DFT results

AcBa₃ (space group P6₃/mmc), neutral missing barium atom (VBa), 24-atom supercell, Ba-rich conditions by r2SCAN meta-GGA → ΔE_f 1.19 eV
defect chalcopyrite Al₂CdSe₄ (space group I4̄), gold dopant on a cadmium site (AuCd), substitution level 1/5 by GGA-PBEsol → substitution energy 2.02 eV
Mg3SiO5 (space group P4/nmm) by GGA-PBE → directionally averaged hole effective mass (harmonic mean) 1.579 mₑ
α-cristobalite GeO₂ by GGA-PBEsol → theoretical density 3.928 g/cm^3, average distance from each atom to its closest neighbor 1.770 Å, unit cell dimension a 4.954 Å, c-axis length 7.211 Å, average distance between Ge and its 4 nearest neighbours 1.772 Å [measured: a = 4.99, c = 7.06 Å (α-cristobalite type); GeO2 (tetragonal, P42/mnm): density = 6.229 g/cm³]